DFT results

PBE0-D3(BJ)//ωB97X-D3(BJ) gives dissociative electron attachment to gas-phase TiCl$_2$I yielding TiClI⁻ + Cl (remark: not checked against measurements; a ground state's spin is unsure) a reaction threshold energy from thermochemistry at 0 K of 2.87 eV.
rev-vdW-DF2 predicts that the CH$_3$CH/Ir(211) adsorption system (remark: this method missed its lab check) has an energy of formation from CH$_4$(g) and H$_2$(g) of 0.53 eV.